Within r2SCAN, ZrRh3Al2 (P4/mmm, tetragonal) is found to have a real part of the relative permittivity at 633 nm of -0.43 and an ε2 at 633 nm of 22.